First-principles data

Compound; System; Method; Result
cubic diamond (carbon); Au at a substitutional site, charge 0, spin 3/2, about Td symmetry, nucleus: C with 3 C at 1.49 Å and 1 Au at 1.91 Å, 1.91 Å from the atom with the most spin, mean of 4 alike; HSE06; "isotropic ¹³C hyperfine coupling constant 16.3 MHz; axial component b of the carbon-13 hyperfine tensor (A∥ = a + 2b) 15.0 MHz; ∫(ρ↑ − ρ↓) dV over the atom's Voronoi cell 0.378 electrons; atomic s spin population ρ_s (PAW sphere) 0.015 electrons; p-projected spin magnetization within the atom's PAW sphere 0.247 electrons"
4H-carborundum; Cl–Be complex (Cl_C–Be_Si), 4H polytype, charge 0, spin 1/2, on the hexagonal site of C and the quasi-cubic site of Si, about C1 symmetry, nucleus: C with 4 Si at 1.88 to 1.90 Å, 4.4 Å from the atom with the most spin; DD-PBE0 on HSE06 geometries; "isotropic ¹³C hyperfine coupling constant 24.8 MHz; axial component b of the carbon-13 hyperfine tensor (A∥ = a + 2b) 1.52 MHz; ∫(ρ↑ − ρ↓) dV over the atom's Voronoi cell 0.016 electrons"